Calculated properties

* amorphous Al2O3 surface with an OH density of 7.2 nm⁻², tricarbonyl(trimethylenemethane)ruthenium adsorbed, 1.11 nm² surface unit cell: r²SCAN+rVV10 (remark: one patch of a glass that a learned potential made; the slab has a lower form) shift in the slab cell's dipole moment caused by adsorption (positive end towards vacuum counted as positive) 0.16 e Å, zero-point energy correction to the adsorption energy 0.03 eV, harmonic entropy change of adsorption, ΔS_ads(250 °C, 1 bar) -181 J/(mol K)
* methyl-functionalized amorphous SiO2 (model of SiOCH) with 2.8 Si-CH3/nm² and 1.4 OH/nm², TiI4 adsorbed, 1.45 nm² surface unit cell: r²SCAN+rVV10 (remark: one patch of a glass that a learned potential made; the slab may have a lower form) shift in the slab cell's dipole moment caused by adsorption (positive end towards vacuum counted as positive) -0.01 e Å, zero-point energy correction to the adsorption energy 0.01 eV, harmonic entropy change of adsorption, ΔS_ads(250 °C, 1 bar) -182 J/(mol K)